Sc3Au2AlZn3 (Cm) was studied in MACE-MPA-0 (machine-learned potential) (remark: doubtful: the cell and its end members may not have kept one structure), where its excess enthalpy over a mechanical mixture of C2/m Sc3Au2Zn4 and C2/m Sc3Au2Al4 equals -5.585 meV per atom.